First-principles data

At the LDA level, Sc6PtSe2 in P-62m shows an atomic volume of 19 Å3/atom. According to HISS, hexagonal Zr6GeBi2 in P-62m has a calculated Eg of 0.0 eV. According to PBEsol, BaCuSnSb in Cmcm has a lowest zone-center optical phonon frequency (negative if imaginary) of 23.98 cm⁻¹. According to HSE06+D3, a 2D sheet of rhombohedral MgTe (magnesium telluride) in R-3m (number of layers: 1) has a ⟨dNN⟩ of 2.780 Å, a thickness d from the bottommost to the topmost atom of 3.678 Å and a unit-cell parameter a of 4.614 Å.